Computed values

Crystal  Space group  Case  Functional  Remark  Energy of formation [eV per atom]
Al2InSb3  No. 8  Cm atomic arrangement with 50% mixed pairs  revPBE  doubtful: it includes the strain energy of another functional's geometry  -0.2